Computed values

Compound	Space group	Case	Theory	Remark	Result
gallium zinc oxide (amorphous, 1 Ga per 5 Zn)	-	O atom (bonded to 4 Zn; 3.28 Å from the defect) at an O vacancy (charge +2; the missing O was bonded to 1 Ga and 3 Zn; nearest metals Ga at 2.0 Å, Zn at 2.1 Å, Zn at 2.6 Å, Zn at 2.7 Å and Ga at 3.2 Å)	r²SCAN	such values missed their lab check; a learned potential made the glass	¹⁷O quadrupole coupling C_Q (eQV_zz/h) -2.20 MHz; EFG asymmetry parameter η 0.89
single Mn adatom on bare C54-TiSi2(001)	-	unreacted with the surface	RPBE	the same calculation in r2SCAN+rVV10 missed its lab check; rests on an intact structure that is metastable against reacting with the surface; the thin slab distorts; the surface is metastable, as it has a lower form	Eb = E_slab + E_atom − E_slab+atom 2.16 eV
isolated neutral La–Pb atom pair	-	lowest electronic state found, relative to the separate atoms	scalar-relativistic Hartree-Fock	not checked against measurements	V(r = 0.4 Å) 9629.4 eV; V(r = 0.45 Å) 6783.6 eV; V(r = 0.5 Å) 4936.0 eV; V(r = 0.6 Å) 2734.0 eV; V(r = 0.7 Å) 1593.6 eV; V(r = 0.8 Å) 980.2 eV
GaAs	F-43m	bismuth replacing arsenic at the gallium core of the Lomer edge dislocation, Burgers vector 1/2⟨110⟩, line along ⟨110⟩, glide plane (001), core structure: 5/7 ring, one defect per 16.0 Å of line	r²SCAN	this method missed its lab check in Si; the crystal between the cell's cores is strongly sheared	defect–dislocation interaction energy, attraction counted as positive, Fermi energy 0.24 eV above the valence band edge 1.09 eV; defect–dislocation interaction energy, attraction counted as positive, Fermi energy 0.37 eV above the valence band edge 1.09 eV